Computed values

According to r²SCAN, orthorhombic LiScGeO4 (Pnma) has an energy of formation of -2.69 eV/atom.

According to r2SCAN+rVV10, orthorhombic Cu2MgIn2S5 (C222_1) has an energy of formation of -0.83 eV/atom.

At the r2SCAN+rVV10 level, orthorhombic dysprosium chloride (Cmcm) shows an energy of formation of -2.70 eV/atom. Experiment gives it a formation enthalpy of -977 kJ/mol (γ, PuBr3 type, 298 K).

According to r2SCAN+rVV10, Y4InTe3 (Cmmm) has an energy of formation of -1.35 eV/atom.

At the r²SCAN level, triclinic Ta2As4O11 (P-1) shows an energy of formation of -1.98 eV/atom.

According to r²SCAN, orthorhombic Tb2Co3Ge5 (Ibam) (no spin) has an energy of formation of -0.53 eV/atom.

According to r2SCAN+rVV10, monoclinic La5N4H (C2/m) has an energy of formation of -1.42 eV/atom.

At the r²SCAN level, orthorhombic La3SbSe2 (Immm) shows an energy of formation of -2.01 eV/atom.

According to r²SCAN, tetragonal calcium lanthanum sulfide (I-42d) has an energy of formation of -2.49 eV/atom.

At the HSE06+D3 level, Ag2HgGeTe2S2 (C2) shows an energy of formation of -0.18 eV/atom.

At the r2SCAN+rVV10 level, rhombohedral Rb3Ag3P2 (R-3m) shows an energy of formation of -0.38 eV/atom.

According to PBEsol, monoclinic ZrTa5C5 (C2/m) has an energy of formation of -0.72 eV/atom.

At the r2SCAN+rVV10 level, orthorhombic NaPb4S5 (Immm) shows an energy of formation of -0.73 eV/atom.

At the r²SCAN level, Ca4Al6O12Te (I-43m) shows an energy of formation of -3.22 eV/atom.

According to r2SCAN+rVV10, tetragonal SrSn3S4 (P4/mmm) has an energy of formation of -0.93 eV/atom.

According to r2SCAN+rVV10, tetragonal lead bismuth niobate has an energy of formation of -2.19 eV/atom.

At the r²SCAN level, cubic AgCr2Te4 (Fd-3m) shows an energy of formation of -0.39 eV/atom.

At the r²SCAN level, tetragonal Fe4RhGe (P4/mmm) shows an energy of formation of -0.06 eV/atom.

According to r²SCAN, hexagonal DyNiAl (P-62m) has an energy of formation of -0.62 eV/atom.

At the r²SCAN level, LaNb7O12 (P21/c) shows an energy of formation of -2.80 eV/atom.

According to r²SCAN, monoclinic ZnMnSi2O6 (C2/c) has an energy of formation of -2.53 eV/atom.

According to r2SCAN+rVV10, Sc5Sb3Te2 (Immm) has an energy of formation of -1.23 eV/atom.

At the r2SCAN+rVV10 level, YScO3 (Pnma) shows an energy of formation of -3.92 eV/atom.

According to HSE06, La3NbO7 (Cmcm) has an energy of formation of -3.41 eV/atom.

At the PBEsol level, β-pyrochlore RbOs2O6 shows an energy of formation of -1.28 eV/atom.

According to r²SCAN, trigonal LiAsTeO6 (P-31c) has an energy of formation of -1.37 eV/atom.

At the r2SCAN+rVV10 level, tetragonal Sc3MgIn4 (I4/mmm) shows an energy of formation of -0.49 eV/atom.

At the r²SCAN level, tetragonal Ca2InGe2 (P4/mbm) shows an energy of formation of -0.62 eV/atom.

According to r2SCAN+rVV10, monoclinic As16S17 (P2) has an energy of formation of -0.14 eV/atom.

According to r²SCAN, rhombohedral TiVS3 (R-3) has an energy of formation of -1.48 eV/atom.

According to r²SCAN, monoclinic Pr4Co2Sn5 (C2/m) has an energy of formation of -0.63 eV/atom.

At the r²SCAN level, tetragonal Fe4Ni15Ge (P4/mmm) shows an energy of formation of -0.15 eV/atom.